Simulation summary

r2SCAN run on monoclinic Ni5Rh2Cu2 [C2/m] finished: average Bader volume of Ni = 10.7 Å³, average Bader volume of Rh = 14.7 Å³, average Bader volume of Cu = 10.6 Å³
r²SCAN+rVV10 run on rhombohedral Au2Bi2Sb [R-3m] finished: Fermi-level density of states = 0.51 per eV per atom
r²SCAN+rVV10 run on monoclinic C6H10O5 [P21] finished: energy above the convex hull = 202 meV per atom, cohesive energy per atom = 4.55 eV per atom, density = 1.60 g/cc
r2SCAN run on tetragonal VRh4CuGa2 [P4/mmm] finished: net magnetization = 0.074 T, spin polarization P at the Fermi energy = 21 %
r2SCAN run on orthorhombic TaNiPt4 [Cmmm] finished: reflectance dip wavelength = 520 nm, dip reflectance = 57 %
r²SCAN+rVV10 run on cubic Cs2PbYbCl6 [Fm-3m] finished: highest ν_NQR(Cl) = 5.00 MHz
r²SCAN+rVV10 run on rhombohedral Ba3As2 [R-3c] finished: average Ba Bader charge = 1.29 e, average As Bader charge = -1.93 e
r2SCAN run on CaRh2Ga5 [Immm] finished: V/N = 17.7 Å3/atom
r2SCAN run on tetragonal Hf2ZrAl2 [P4/mbm] finished: CIELAB lightness = 71, CIELAB red-green coordinate a* = 2, CIELAB b* (+ yellow, − blue) = 1, CIELAB chroma = 3
r2SCAN run on Y2RuRh [P4/mmm] finished: Fermi-level density of states = 0.47 per eV per atom
r2SCAN run on tetragonal Pa2Pt4BeSi3 [P-4m2] finished: reflectance dip wavelength = 700 nm, dip reflectance = 53 %
r2SCAN run on tetragonal Mn2AgAu9 [P4/mmm] finished: average Mn Bader charge = 1.09 e, average Ag Bader charge = 0.27 e, average Au Bader charge = -0.27 e
r2SCAN run on monoclinic Ca2YAgS4 [P2/m] finished: B/G = 1.97, longitudinal sound velocity = 5.48 km s⁻¹, transverse wave speed c_T = 3.02 km s⁻¹, average speed of sound = 3.36 km s⁻¹, θ_Debye = 356 K, amorphous limit of the lattice thermal conductivity = 0.81 W/(m·K)
r2SCAN run on PuCu2P2 [P-3m1] finished: minimum copper–phosphorus bond distance d_min = 2.35 Å, minimum plutonium–phosphorus bond distance d_min = 2.81 Å
r2SCAN run on monoclinic Pd4Pt2Zn [C2/m] finished: stiffness matrix element C11 = 285 GPa, stiffness matrix element C12 = 185 GPa, stiffness matrix element C13 = 139 GPa, stiffness matrix element C22 = 248 GPa, stiffness matrix element C23 = 180 GPa, stiffness matrix element C33 = 274 GPa
r2SCAN run on orthorhombic V13Ga3 [Amm2] finished: V/N = 13.8 Å3/atom
r²SCAN shifted to the HSE06 gap run on trigonal Fr3Lu(PO4)2 [P-3m1] finished: direct absorption onset at α = 1 μm⁻¹ = 7.15 eV, calculated absorption edge offset above E_g = 1.07 eV, direct absorption onset at α = 10 μm⁻¹ = 7.37 eV, coefficient of direct absorption for 589 nm light = 0.00 per μm, photovoltaic efficiency limit of a 0.5 μm film from direct optical transitions = 0.0 %
r²SCAN+rVV10 shifted to the HSE06 gap run on monoclinic Cs2AcBiS4 [P2/m] finished: calculated absorption edge offset above E_g = 0.48 eV, direct absorption onset at α = 10 μm⁻¹ = 3.41 eV, coefficient of direct absorption for 589 nm light = 0.00 per μm, photovoltaic efficiency limit of a 0.5 μm film from direct optical transitions = 4.1 %
r2SCAN run on monoclinic Sc4Mo2Sn3C3 [C2/c] finished: minimum molybdenum–carbon bond distance d_min = 2.10 Å, minimum scandium–carbon bond distance d_min = 2.28 Å, minimum molybdenum–tin bond distance d_min = 3.00 Å, shortest Sn–Sn bond length = 3.01 Å
HSE06 run on orthorhombic CsGdMgSe3 [Cmcm] finished: calculated direct band gap = 3.37 eV
r2SCAN run on tetragonal Sc4PdGa3 [P4/mmm] finished: electric field gradient V_zz at Pd = -2.02 ×10²¹ V/m², η of the EFG at Pd = 0.00, size of the Pd NMR quadrupolar coupling C_Q = 32.3 MHz, highest ν_NQR(Pd) = 9.68 MHz
r²SCAN+rVV10 run on monoclinic Na2SnSe3 [P21/c] finished: V/N = 27.3 Å3/atom
r2SCAN run on orthorhombic Ca2Ag3 [Cmce] finished: average Bader volume of Ca = 16.1 Å³, average Bader volume of Ag = 30.2 Å³
r2SCAN run on Sr3La4O9 [Cc] finished: stiffness matrix element C11 = 143 GPa, stiffness matrix element C12 = 78.3 GPa, stiffness matrix element C13 = 50.4 GPa, stiffness matrix element C22 = 162 GPa, stiffness matrix element C23 = 72.3 GPa, stiffness matrix element C33 = 193 GPa